compound	symmetry	case	method	remark	result
GaAl3P4	P-43m	Pd on Al's site, an ordered alloy	DD-RSH-CAM	-	distance from the Pd atom to its nearest neighbour, P (charge -2) 2.38 Å; displacement of the Pd atom from the lattice site (charge -2) 0.01 Å
bare AlN(10-10) surface	-	N atom (bonded to 2 C and Hf) of intact adsorbed Hf(NMe2)4, adsorbed at an areal density of 0.59/nm²	HSE06 ΔSCF on r2SCAN+rVV10 geometries	not checked against measurements; partly dissociated, with a bond stretched by over 18%	core-level N 1s binding-energy shift (relative to N bonded to 2 C and Hf in gaseous Hf(NMe2)4) 0.08 eV
the aqueous equilibrium [NbO(O2)2(H2O)2]⁻ + H2O2 ⇌ [Nb(O2)3(H2O)2]⁻ + H2O	-	ligand, in any protonation state: peroxide	r2SCAN-D4/SMD//B3LYP-D4 with no outer waters	not checked against measurements, and ωB97M-V/SMD's mean absolute error on binding constants is 9.3 log units	log10 of the equilibrium constant at 25 °C 4.7
an SnS-type monolayer of PbGeSSe (Ge and S above, Pb and Se below)	-	relaxed from a polar start	r²SCAN	not checked against measurements	calculated band gap 1.4 eV
fluorinated rutile GeO2(110) slab with a terminal F density of 5.6 nm⁻² and a bridging F density of 5.6 nm⁻²	-	etch step *GeF + HF(g) → *GeF-F + H (on 1 O) (HF splitting its H-F bond), 1.07 nm² slab model	rev-vdW-DF2//r2SCAN+rVV10	not checked against measurements; other bonds change too; sensitive to the slab's thickness	activation barrier (from the adsorbed state) 1.97 eV; transition-state energy (relative to the separated reactants) 1.71 eV; reverse barrier 0.57 eV
N_C + H near the 4H-SiC/SiO2 interface (polar faces)	-	interface 1 (SiO2 on the silicon face, (0001), of 4H-SiC), 3.9 Å into the 4H-SiC	r²SCAN	one site in one model; the passivant doesn't stay bonded at the defect; not checked against measurements	binding energy (positive if bound) relative to a free H atom (charge 0 before and after) 2.31 eV; binding energy (positive if bound) relative to a free H atom (Fermi level at mid-gap of 4H-SiC) 0.80 eV; binding energy (positive if bound) relative to a free H atom (Fermi level at the CBM of 4H-SiC) 2.10 eV
α-cristobalite SiO2(101) terminated by 4.9 non-geminal single silanol groups per nm²	-	reaction O-V(NMe2)3* → O-V(NMe2)(NMeCH2)* + HNMe2 (hydrogen transfer between ligands; following O-H* + V(NMe2)4 → O-V(NMe2)3* + HNMe2; the grafted V is bonded to one O of the surface), lateral cell area of 1.63 nm²	ωB97M-V//r2SCAN+rVV10 with a CCSD(T) cluster correction	not checked against measurements; the initial surface has a lower form; the reference surface isn't in its lowest form	reaction energy (to the separated products) 1.35 eV; reaction energy (to the adsorbed products, before desorption) 0.37 eV
a shorted capacitor of polar (Pca21) Hf0.5Zr0.5O2 (001) between O-ended IrO2(100) electrodes	-	8 cation planes thick, ordered alloy, rutile IrO2 strained to fit the film, abrupt single-domain model, polarization counted from cubic fluorite, with 1 O removed for each outermost cation at its top interface, polarized toward the top interface	RPBE on r2SCAN+rVV10 geometries	not checked against measurements; some inner layers became tetragonal or distorted; an electrode reconstructed; the reference film became distorted at an interface; includes any change in the interface's reconstruction	energy change from the stoichiometric interface (relative to O2 at 0 K, uncorrected) 2.95 eV per O removed
additional ruthenium atom in the amorphous As2Se3 matrix	-	net charge +3, Fermi energy at midgap, cell average over ground-state sites	HSE06 on r2SCAN geometries	not checked against measurements; a learned potential made the glass; charge or spin leaves the guest in some cells; an electronic state is unsure; the guest binds to a flaw of the glass in some cells	solution energy (against a free Ru atom) -3.59 eV
one Ne atom on free-standing monolayer 1H-WS2 lacking two S atoms, one from each face and as near each other as possible	-	transition-state structure for through-plane transport	r2SCAN+rVV10	bonds of the sheet break open; new bonds form within the sheet	widening of the opening (mean in-plane move of the nearest atoms away from the guest) 1.60 Å
amorphous InGaO_x (In/Ga = 3/1)	-	O atom (bonded to 2 In and 1 Ga; to 3 In and 1 Ga without the defect; 3.27 Å from the defect) at interstitial H (charge +1; as a hydroxyl; nearest metals In at 2.7 Å, In at 2.7 Å, In at 2.8 Å, In at 2.9 Å and In at 3.0 Å)	LAK on r2SCAN geometries	such values missed their lab check; a learned potential made the glass; includes a lasting rearrangement of the glass	quadrupole coupling C_Q of ¹⁷O 4.41 MHz
amorphous In-Zn oxide (In:Zn = 1:5)	-	O atom (bonded to 1 In and 3 Zn; 3.01 Å from the defect) at an O vacancy (charge 0; the missing O was bonded to 2 In and 2 Zn; nearest metals In at 1.5 Å, Zn at 2.0 Å, In at 2.5 Å, Zn at 2.5 Å and Zn at 3.3 Å)	HSE06 on r2SCAN geometries	such values missed their lab check; a learned potential made the glass; includes a lasting rearrangement of the glass	quadrupole coupling C_Q of ¹⁷O -2.38 MHz
solution-phase equilibrium [Zr(C2O4)(H2O)6]²⁺ ⇌ [Zr(C2O4)(OH)(H2O)4]⁺ + H⁺ + H2O (solvent: water)	-	ligand, in any protonation state: oxalate	ωB97M-V/C-PCM//B3LYP-D4 with no outer waters and a literature proton hydration energy	the same calculation in ωB97M-V/SMD missed its lab check	pKa at 25 °C -11.8
gaseous SeO3	-	name: selenium trioxide	binary-encounter-Bethe (BEB) theory on Hartree-Fock orbitals with an ωB97M-V threshold	not checked against measurements	total electron-impact ionization cross section at 15 eV 0.0979 Å²; total electron-impact ionization cross section at 20 eV 1.03 Å²; total electron-impact ionization cross section at 30 eV 3.07 Å²
breaking of the Si-N bond of Si(OSiH3)(NH2)2-NHSiH3 by HF together with H3PO4 in water (silicon oxynitride cluster model)	-	extra explicit H2O: 3, etchant: 1 mol/L, preassociated, mechanism: associative	ωB97M-V/SMD//B3LYP-D4	this method missed its lab check; the change with temperature is unreliable; probably overstates the barrier, as another protonated group would leave first; another of the molecules may react from a side branch more easily; ωB97M-V's Si-N barriers are far below those from measured etch rates	Gibbs energy barrier at 80 °C (largest rise from the reactants or any minimum reached first, even off the path) 80.4 kJ/mol; log10 of the Eyring rate per bond in s⁻¹ (80 °C, 1 mol/L of preassociated etchant) 1.0; Gibbs energy barrier at 160 °C (largest rise from the reactants or any minimum reached first, even off the path) 79.6 kJ/mol; log10 of the Eyring rate per bond in s⁻¹ (160 °C, 1 mol/L of preassociated etchant) 3.4
Ta2AlC	P63/mmc, No. 194	Os diffusion via vacancies, substitutional on the Al site, paired with V_Al	RPBE on r2SCAN geometries	not checked against measurements; a lower resting form in this method isn't counted; activation energies built on it missed their lab check	migration barrier (within the (001) plane) 1.07 eV; top of the highest hop in which the guest moves (above the lowest guest-vacancy pair) 1.07 eV
tetragonal STO	I4/mcm, No. 140	Tc-on-Ti substitution (Tc_{Ti}), charge +3, atom: O with 1 Tc at 1.86 Å, 1 Ti at 2.16 Å and 4 Sr at 2.75 to 2.90 Å, 1.9 Å from the defect	r2SCAN ΔSCF	such values missed their lab check; less sure, as charge may have moved towards the hole	core-level O 1s binding-energy shift (relative to the same site in the perfect crystal) 0.69 eV; core-level O 1s binding-energy shift (relative to the mean over O's sites in the perfect crystal) 0.70 eV; final-state (screening) part of the O 1s shift (relative to the same site in the perfect crystal) -0.51 eV
hydroxylated α-Al2O3(0001) termination with 15.3 μ-OH/nm²	-	Cl atom (bonded to Ta; accepting 2 H bonds from O; one of 5 alike) of intact adsorbed TaCl5, adsorbed at an areal density of 0.73/nm²	PBEsol ΔSCF on r2SCAN+rVV10 geometries	not checked against measurements; a bond of the surface opens	core-level Cl 2p3/2 binding-energy shift (relative to Cl bonded to Ta in gaseous TaCl5, a mean over 5 such atoms) -2.71 eV
TiSi2 (titanium disilicide)	Cmcm, No. 63	C hopping between interstitial positions	r²SCAN	not checked against measurements	migration barrier for diffusion in three dimensions (without zero-point energy) 1.98 eV; migration barrier for diffusion in three dimensions (with zero-point energy) 1.93 eV
one adsorbed Cl atom on an Ir(110) substrate	-	-	PBEsol	the same calculation in r2SCAN+rVV10 missed its lab check on barriers; a lower route may have been missed	hopping diffusion barrier in the easiest direction 0.383 eV
ZrO2:(Sc,H) in the polar Pca2₁ phase, 6.25% cation-site Sc and 3.12% anion-site H	-	0 GPa, Zr30Sc2O62H2 quasirandom supercell, single configuration	HSE06	not checked against measurements	calculated band gap (counting any defect levels) 5.4 eV
clean m-HfO2(-111)	-	C atom (in C2H6ClSi; bonded to 3 H and Si; one of 2 alike) of reacted SiMe2Cl2 (split into C2H6ClSi (on Hf and O) and Cl (on Hf)), adsorbed at an areal density of 0.76/nm²	PBEsol ΔSCF on r2SCAN+rVV10 geometries	its lab check passed, but had no case like this; other products may be lower	core-level C 1s binding energy (from the vacuum level of the adsorbate-free surface, calibrated to one measured line) 289.80 eV
aq. HO2⁻ oxidation of SiH(SiH3)2-SiH3 (Si-Si bond, Si cluster model)	-	extra explicit H2O: 6, etchant: 1 mol/L, reaction type: multistep oxidation	LC-ωPBE-D3(BJ)/SMD//B3LYP-D4	this method missed its lab check	Gibbs energy of the reactant complex relative to the separated reactants (25 °C) 37.9 kJ/mol; Gibbs energy of the first transition state relative to the separated reactants (Si-O forms, 25 °C) 44.5 kJ/mol; Gibbs energy of the intermediate relative to the separated reactants (with the bond whole, 25 °C) 35.3 kJ/mol; Gibbs energy of the second transition state relative to the separated reactants (2 Si-O bonds form, Si-Si breaks and O-O breaks, 25 °C) 94.8 kJ/mol; Gibbs energy of the product complex relative to the separated reactants (25 °C) -468.8 kJ/mol
Ru(0001), with a quarter layer of O in hcp hollows (2×2)	-	surface Ru atom (bonded to O and 9 Ru, and to Br of the adsorbate; 1.1 Å below the adsorbate-free surface's top heavy atom; one of 3 alike) beside reacted TiBr4 (split into Br3Ti (on O and Ru) and Br (on Ru)), coverage 0.99 per nm²	r2SCAN+rVV10	other products may be lower	bond length Ru-O 2.00 Å; shortest bond length Ru-Ru 2.59 Å; longest bond length Ru-Ru 2.82 Å; bond length Ru-Br (to the adsorbate) 2.60 Å